{"compound": "Ti6InSn", "space_group": "Pmm2", "method": "PET-OMAD-S (machine-learned potential)", "formation energy from the elements [eV/atom]": -0.26}
{"compound": "MgGe2", "space_group": "P6/mmm", "method": "RPA@r²SCAN", "remark": "doubtful: it includes the strain energy of another functional's geometry", "formation energy from the elements [eV/atom]": 0.16}